Relaxed structures from a DFT study of Si on In's site next to a vacancy of O in In2O3 (Ia-3)

They can include metastable forms, forms that only their symmetry keeps from distorting, and reference structures, such as a clean host or a free molecule. Many lattices were held, and may come from another functional. Learned potentials proposed many of the starting structures, and made any amorphous part.

A supercell with the defect (31 In, 47 O and 1 Si atoms, charge +3), relaxed in r2SCAN:
79
Lattice="0 10.157 0 0 0 -10.157 -10.157 0 0" pbc="T T T"
In -5.075 5.118 -10.154
In -2.58 7.257 -10.153
In -7.682 7.965 -10.152
In -2.545 2.195 -10.138
In -0.016 5.057 -10.114
O -6.61 1.33 -9.265
O -3.645 3.751 -9.204
O -8.74 6.395 -9.161
O -1.505 8.781 -9.158
O -6.096 8.755 -8.889
O -3.768 0.97 -8.752
O -0.945 1.385 -8.828
O -9.168 3.587 -8.833
O -4.121 6.506 -8.815
O -6.408 4.115 -8.742
O -1.348 6.024 -8.713
O -8.881 9.229 -8.678
In -5.059 2.56 -8.003
In -0.026 7.578 -7.953
In -7.942 5.093 -7.62
In -2.88 5.063 -7.61
In -2.235 10.141 -7.62
In -7.312 10.151 -7.629
In -0.01 2.533 -7.261
In -5.092 7.614 -7.311
O -6.017 1.385 -6.491
O -1.327 4.094 -6.479
O -6.401 6.05 -6.503
O -3.758 9.16 -6.516
O -4.113 3.628 -6.417
O -9.164 6.544 -6.371
O -0.976 8.687 -6.403
O -8.798 0.987 -6.29
O -3.64 6.408 -6.058
O -6.549 8.822 -6.051
O -1.407 1.293 -6.022
O -8.714 3.759 -6.047
In -7.448 2.298 -5.232
In -2.535 2.855 -5.091
In -10.147 5.107 -5.07
In -5.031 5.087 -5.09
In -7.57 7.278 -5.068
In -2.543 7.913 -5.075
In -0.017 10.047 -5.12
In -5.078 10.122 -5.108
O -3.745 1.337 -4.117
O -6.457 3.73 -4.097
O -1.399 6.402 -4.063
O -0.825 3.514 -3.783
O -6.027 6.487 -3.751
O -4.096 8.735 -3.751
O -8.546 9.261 -3.774
O -6.643 0.93 -3.668
O -3.664 4.095 -3.664
O -8.795 6.198 -3.624
O -1.289 9.188 -3.645
In -5.045 2.589 -2.861
In -0.01 7.643 -2.765
Si -7.671 0.028 -2.668
In -2.901 0.001 -2.551
In -7.273 5.121 -2.531
In -2.187 5.074 -2.517
In -5.078 7.613 -2.225
In -0.025 2.544 -2.143
O -8.537 1.176 -1.831
O -6.617 9.354 -1.686
O -1.306 0.959 -1.428
O -4.112 1.427 -1.355
O -6.033 3.715 -1.358
O -8.804 4.047 -1.417
O -3.749 6.053 -1.441
O -0.989 6.463 -1.301
O -9.253 8.663 -1.206
O -1.419 3.716 -0.972
O -6.506 6.508 -0.985
O -3.745 8.828 -0.986
In -5.123 0.028 -0.031
In -7.568 2.932 -0.033
In -0.097 10.039 -0.008

A supercell with the defect (31 In, 47 O and 1 Si atoms, charge +3), relaxed in HSE06:
79
Lattice="0 10.157 0 0 0 -10.157 -10.157 0 0" pbc="T T T"
In -5.068 5.123 -10.152
In -2.586 7.259 -10.152
In -7.691 7.964 -10.153
In -0.119 10.024 -10.154
In -2.544 2.196 -10.136
In -0.018 5.058 -10.106
O -6.614 1.336 -9.271
O -3.64 3.753 -9.194
O -8.741 6.393 -9.149
O -1.517 8.775 -9.146
O -6.106 8.763 -8.896
O -3.771 0.977 -8.758
O -0.952 1.377 -8.822
O -9.164 3.589 -8.826
O -4.115 6.507 -8.815
O -6.397 4.115 -8.738
O -1.344 6.028 -8.706
O -8.889 9.222 -8.671
In -5.051 2.561 -8
In -0.026 7.573 -7.943
In -7.937 5.094 -7.617
In -2.871 5.061 -7.605
In -7.318 10.15 -7.633
In -2.243 10.14 -7.619
In -0.007 2.529 -7.259
In -5.092 7.615 -7.317
O -6.021 1.378 -6.502
O -1.318 4.083 -6.471
O -6.39 6.051 -6.507
O -3.762 9.153 -6.519
O -4.099 3.624 -6.414
O -9.155 6.54 -6.365
O -0.985 8.68 -6.4
O -8.804 0.996 -6.286
O -8.7 3.76 -6.051
O -3.635 6.405 -6.063
O -6.552 8.818 -6.057
O -1.408 1.288 -6.025
In -7.435 2.3 -5.243
In -2.526 2.85 -5.085
In -10.14 5.102 -5.066
In -5.021 5.084 -5.091
In -7.557 7.263 -5.075
In -2.543 7.906 -5.072
In -0.024 10.04 -5.127
In -5.077 10.116 -5.114
O -3.753 1.335 -4.112
O -6.443 3.726 -4.095
O -1.39 6.396 -4.06
O -0.814 3.513 -3.778
O -6.025 6.478 -3.753
O -4.093 8.734 -3.756
O -8.563 9.276 -3.779
O -6.645 0.933 -3.69
O -3.651 4.089 -3.664
O -8.788 6.206 -3.62
O -1.291 9.179 -3.644
In -5.038 2.597 -2.859
In -0.013 7.64 -2.759
Si -7.678 0.043 -2.688
In -2.904 0.001 -2.552
In -7.271 5.122 -2.529
In -2.187 5.079 -2.513
In -5.083 7.616 -2.23
In -0.026 2.552 -2.133
O -8.549 1.186 -1.866
O -6.632 9.364 -1.704
O -1.308 0.963 -1.419
O -4.109 1.432 -1.356
O -6.032 3.728 -1.357
O -8.799 4.048 -1.401
O -3.751 6.063 -1.439
O -1 6.458 -1.297
O -9.276 8.647 -1.186
O -1.418 3.719 -0.972
O -6.507 6.517 -0.99
O -3.763 8.833 -0.994
In -5.13 0.037 -0.036
In -7.558 2.951 -0.019

A supercell with the defect (31 In, 47 O and 1 Si atoms, charge +3), relaxed in PBEsol:
79
Lattice="0 10.157 0 0 0 -10.157 -10.157 0 0" pbc="T T T"
In -5.063 5.11 -10.152
In -2.568 7.27 -10.156
In -7.64 7.968 -10.15
In -2.542 2.203 -10.139
In -0.007 5.07 -10.121
O -6.595 1.333 -9.249
O -3.646 3.748 -9.194
O -8.732 6.415 -9.178
O -1.449 8.802 -9.204
O -6.077 8.763 -8.871
O -3.761 0.976 -8.752
O -0.937 1.393 -8.835
O -9.164 3.602 -8.832
O -4.108 6.508 -8.817
O -6.406 4.109 -8.749
O -1.345 6.036 -8.725
O -8.859 9.226 -8.734
In -5.068 2.554 -7.99
In -0.014 7.586 -7.971
In -7.939 5.081 -7.621
In -2.875 5.064 -7.611
In -2.231 10.136 -7.637
In -7.306 10.153 -7.631
In -0.011 2.537 -7.261
In -5.084 7.611 -7.303
O -6.032 1.379 -6.462
O -1.331 4.09 -6.475
O -6.398 6.043 -6.502
O -3.762 9.167 -6.505
O -4.108 3.626 -6.419
O -9.16 6.532 -6.392
O -0.988 8.682 -6.429
O -8.814 0.974 -6.322
O -3.644 6.403 -6.059
O -6.558 8.811 -6.059
O -1.416 1.296 -6.029
O -8.713 3.737 -6.039
In -7.481 2.246 -5.18
In -2.549 2.849 -5.086
In -10.143 5.102 -5.08
In -5.036 5.071 -5.087
In -7.571 7.265 -5.075
In -2.556 7.92 -5.08
In -0.032 10.043 -5.142
In -5.123 10.105 -5.077
O -3.781 1.329 -4.112
O -6.464 3.712 -4.093
O -1.389 6.413 -4.073
O -0.839 3.529 -3.782
O -8.597 9.221 -3.818
O -3.672 4.084 -3.657
O -6.027 6.477 -3.748
O -4.104 8.731 -3.747
O -1.307 9.194 -3.657
O -6.761 0.885 -3.591
O -8.793 6.187 -3.635
In -5.078 2.563 -2.857
In -10.147 7.665 -2.802
In -2.911 0.005 -2.551
In -7.268 5.113 -2.534
In -2.178 5.09 -2.531
Si -7.811 10.072 -2.531
In -5.072 7.608 -2.219
In -0.032 2.57 -2.141
O -8.573 1.198 -1.697
O -6.573 9.331 -1.641
O -1.312 0.975 -1.439
O -6.036 3.713 -1.355
O -8.805 4.063 -1.415
O -3.726 6.059 -1.435
O -9.064 8.841 -1.376
O -4.106 1.43 -1.349
O -0.945 6.521 -1.307
O -1.422 3.746 -0.973
O -6.491 6.494 -0.985
O -3.735 8.829 -0.986
In -5.112 0.031 -0.029
In -7.573 2.918 -0.04
In -0.044 10.092 -0.042

A supercell with the defect (31 In, 47 O and 1 Si atoms, charge +3), relaxed in RPBE:
79
Lattice="0 10.157 0 0 0 -10.157 -10.157 0 0" pbc="T T T"
In -5.068 5.105 -10.152
In -2.567 7.269 -10.153
In -2.539 2.201 -10.142
In -0.009 5.062 -10.125
In -7.635 7.966 -10.141
O -6.613 1.317 -9.254
O -3.636 3.75 -9.201
O -8.724 6.407 -9.185
O -1.449 8.812 -9.214
O -6.069 8.751 -8.868
O -0.927 1.405 -8.846
O -9.169 3.583 -8.846
O -4.116 6.517 -8.82
O -3.764 0.971 -8.739
O -6.41 4.103 -8.746
O -1.34 6.029 -8.716
O -8.862 9.233 -8.723
In -5.075 2.552 -7.992
In -0.015 7.588 -7.974
In -7.307 0.001 -7.625
In -7.939 5.08 -7.624
In -2.882 5.063 -7.612
In -2.225 10.135 -7.637
In -0.013 2.538 -7.261
In -5.086 7.612 -7.295
O -1.33 4.097 -6.49
O -6.4 6.042 -6.507
O -3.767 9.175 -6.512
O -6.034 1.394 -6.45
O -4.12 3.616 -6.414
O -9.165 6.549 -6.386
O -0.978 8.677 -6.417
O -8.82 0.975 -6.324
O -3.634 6.398 -6.051
O -6.573 8.822 -6.051
O -1.427 1.289 -6.025
O -8.708 3.745 -6.037
In -7.5 2.245 -5.163
In -2.554 2.847 -5.089
In -10.145 5.105 -5.084
In -5.04 5.073 -5.084
In -7.583 7.278 -5.065
In -2.553 7.925 -5.08
In -5.128 10.108 -5.073
In -0.028 10.054 -5.125
O -3.772 1.324 -4.115
O -6.484 3.724 -4.094
O -1.4 6.406 -4.073
O -0.815 3.489 -3.82
O -6.027 6.494 -3.752
O -8.568 9.233 -3.821
O -4.106 8.723 -3.749
O -6.751 0.897 -3.568
O -3.677 4.082 -3.648
O -8.803 6.183 -3.624
O -1.297 9.201 -3.639
In -5.09 2.552 -2.861
In -10.146 7.666 -2.798
In -2.911 0.005 -2.549
In -7.271 5.115 -2.534
In -2.18 5.088 -2.532
Si -7.798 10.068 -2.519
In -0.024 2.556 -2.164
In -5.072 7.609 -2.214
O -8.547 1.198 -1.673
O -6.551 9.332 -1.647
O -1.299 0.967 -1.459
O -6.037 3.697 -1.35
O -8.816 4.067 -1.439
O -3.732 6.051 -1.443
O -9.044 8.845 -1.383
O -4.108 1.439 -1.342
O -0.938 6.533 -1.298
O -1.428 3.743 -0.988
O -6.502 6.486 -0.98
O -3.72 8.832 -0.978
In -7.587 2.897 -0.057
In -5.11 0.028 -0.025
In -0.026 10.105 -0.047
